Simulation summary

With r2SCAN and HSE06, we obtain for Dy3FeGaS7 [P63] a largest squared electromechanical coupling factor for thickness-shear vibration of 3.6 %, a maximum clamped-film piezoelectric constant e31,f of 0.50 C/m² and a maximum energy harvesting figure of merit of 1.8 GPa.

Calculations on free carriers (electrons) in monoclinic YHfF7 [P2_1] with r2SCAN+SOC yield a maximum power factor divided by relaxation time at 300 K of 8.1 ×10¹⁰ W/(m K² s), a maximum power factor divided by relaxation time at 600 K of 13 ×10¹⁰ W/(m K² s) and a maximum power factor divided by relaxation time at 900 K of 13 ×10¹⁰ W/(m K² s).

Calculations on hexagonal Na3Bi [P6_3/mmc] with HSE06+SOC yield a thermopower S (undoped, a direction, 300 K) of -20 μV K⁻¹, a thermopower S (undoped, a direction, 600 K) of -28 μV K⁻¹, a thermopower S (undoped, a direction, 900 K) of -31 μV K⁻¹, a Seebeck coefficient Sc of the undoped material at 600 K of -99 μV K⁻¹ and a Seebeck coefficient Sc of the undoped material at 900 K of -100 μV K⁻¹.

Calculations on triclinic RuSi4P4 [P1] with DFT (r2SCAN) (remark: signs depend on the cell's orientation) yield a piezoelectric strain constant d31 of 0.0 pC/N, a piezoelectric strain constant d32 of -0.1 pC/N, a piezoelectric strain constant d33 of 0.4 pC/N, a piezoelectric strain constant d34 of 1.2 pC/N, a piezoelectric strain constant d35 of -0.8 pC/N and a piezoelectric strain constant d36 of 0.3 pC/N.